Calculated properties

We ran transition-state theory on r2SCAN+rVV10 on bis(ethylcyclopentadienyl)ruthenium adsorbed on a full inhibitor layer of HCOOH (bound by HCOOH → CHO2* + ½ H2; 7.6 per nm²) on clean (0001) facet of Ru (1.57 nm² cell, gas at 10 Pa) (remark: not checked against measurements; with estimated vibrations) and found that its log10 of the equilibrium fractional coverage by the intact molecule, ignoring reactions (250 °C) is -6.4.
We ran r2SCAN+rVV10 on SF₄ on the bare TiN(100) surface (coverage 0.86 per nm², reacted: split into SF (on Ti) and 3 × F (on Ti), 3 S-F bonds opened) and found that its nonlocal dispersion term of the adsorption energy is -0.30 eV.
We ran hybrid DFT (HSE06) on an adatom of Al on free-standing monolayer h-BN (remark: such values missed their lab check) and found that its transition level above valence band (+1/0) is 2.49 eV, its transition level relative to the vacuum level (+1/0) is -4.08 eV, its transition level above valence band (0/-1) is 5.40 eV and its transition level relative to the vacuum level (0/-1) is -1.17 eV.
When the gas-phase dissociative electron attachment e⁻ + InMe2(StBu) → InMe(StBu) + CH3⁻ is calculated with B2GP-PLYP-D3(BJ)//ωB97X-D3(BJ) (remark: not checked against measurements), the thermochemical threshold energy at 0 K is 2.62 eV.
We ran DFT (r2SCAN) on an O atom (bonded to 3 In; 3.91 Å from the defect) at interstitial H (charge -1; as a hydroxyl; nearest metals In at 2.4 Å, In at 2.5 Å, In at 2.9 Å, Ga at 2.9 Å and Ga at 3.3 Å) in non-crystalline In–Ga–Zn oxide with [In]:[Ga]:[Zn] = 3:1:1 (remark: not checked against measurements; a learned potential made the glass; metals trap two of the electrons, and in HSE06 such forms are almost never as stable as charge +1; without the cell's charged background, about 0.2 eV higher per unit of positive charge; with the core hole its sign may differ) and found that its initial-state O 1s binding-energy shift (relative to its element's mean in the defect-free film) is -0.21 eV and its initial-state O 1s binding-energy shift (relative to the same atom without the defect) is 0.06 eV.
We ran RPBE//rev-vdW-DF2 on the reaction SiH2N(CH3)2* → SiHN(CH3)2* + H* on Mo(321) (remark: not checked against measurements) and found that its reaction energy (each species adsorbed separately) is -0.57 eV.
When interstitial Zn in wurtzite GaN in P63mc (charge +2) is calculated with hybrid DFT (HSE06), the on-site force constant of Zn (softest direction) is 10.3 eV/Å², the on-site force constant of Zn (intermediate direction) is 16.4 eV/Å² and the on-site force constant of Zn (stiffest direction) is 16.4 eV/Å².
When the reaction N2H4* → NH2NH* + H* on W(110) is calculated with optB88-vdW//rev-vdW-DF2 (remark: not checked against measurements), the reaction energy (each species adsorbed separately) is -1.30 eV.
We ran DLPNO-CCSD(T)/CBS//B3LYP-D4 plus ωB97M-V/SMD solvation on the acid hydrolysis of the Si–C bond in Si(OH)₂F-CH₂SiH₃ (a cluster model of SiC or SiCO) by H₃O⁺ in aqueous solution (3 further explicit waters, etchant at 1 mol/L, direct path with no adduct) (remark: this method missed its lab check; no saddle was found, so a constrained structure stands in for it; probably too high, as the hydronium must stay beside the bond) and found that its Gibbs energy of the second transition state relative to the separated reactants (Si-O forms, Si-C breaks and H transfer, 25 °C) is 174.7 kJ/mol.
We ran HSE06 + Boltzmann transport with a constant relaxation time on hexagonal Li₂Pt in P6/mmm, #191 (r2SCAN structure) (remark: the same calculation in r2SCAN missed its lab check on Hall coefficients for a constant mean free path; the lattice has imaginary phonons at 295 K in one or more functionals; a component's sign depends on the scattering that is assumed; so anisotropic that a polycrystal's value can lie far from the mean) and found that its ordinary weak-field Hall coefficient at 295 K (negative if electron-like) (field along a) is -1.17 ×10⁻¹⁰ m³/C, its ordinary weak-field Hall coefficient at 295 K (negative if electron-like) (field along c) is 0.425 ×10⁻¹⁰ m³/C and its ordinary weak-field Hall coefficient at 295 K (negative if electron-like) (averaged over directions) is -0.637 ×10⁻¹⁰ m³/C.
When cubic Mg₄Rh₇As₆ in Im3̄m, #229 (r2SCAN structure) is calculated with HSE06 + Boltzmann transport with a constant relaxation time (remark: the same calculation in r2SCAN missed its lab check on Hall coefficients for a constant mean free path), the ordinary weak-field Hall coefficient at 295 K (negative if electron-like) is 11.8 ×10⁻¹⁰ m³/C.
When the (100) TB in monoclinic HfO₂ is calculated with DFT-PBEsol (remark: not checked against measurements), the grain boundary energy is 0.066 J/m².